First-principles data

- tetragonal YSbTe<sub>4</sub> (P4/nmm): r²SCAN+rVV10 volume 29.8 Å³/atom
- hexagonal Fe<sub>2</sub>B<sub>3</sub> (P6<sub>3</sub>/mmc), compare: mixture: DFT (LDA) volume in LDA 7.48 Å³ per atom, formation energy in LDA -0.314 eV per atom
- orthorhombic SnBeF<sub>4</sub> (Pmn2<sub>1</sub>): PBEsol, for one domain at 0 K size of the longitudinal piezoelectric coefficient d along c 24.0 pC/N
- monoclinic Sc<sub>4</sub>O<sub>7</sub>H<sub>3</sub>F (Pm): r²SCAN, static, by perturbation theory largest static d for like polarisations 1.56 pm/V, powder-averaged static d 0.88 pm/V
- rhombohedral CaKF<sub>3</sub> (R3c): DFT-PBEsol calculated band gap 6.65 eV [observed: CaKF3 (Pnma): band gap 10.86 eV]
- Rb6Na2Sb2S9 (P-3m1): DFT-r2SCAN density 2.44 g/cm³, energy above competing phases 176 meV/atom, cohesive energy 2.95 eV/atom
- orthorhombic Ga<sub>3</sub>AsP<sub>2</sub> (Imm2): r²SCAN, averaged at 300 K mean hole mass 0.389 mₑ
- chalcopyrite SnCdAs<sub>2</sub> (I-42d): r²SCAN+rVV10 plasmonic quality −ε1/ε2 at 1550 nm 0.00, reflectance at 1550 nm 35 %, transmittance of daylight through a film 10 nm thick 36 %, contrast of the reflectance between polarisations at 1550 nm 0 points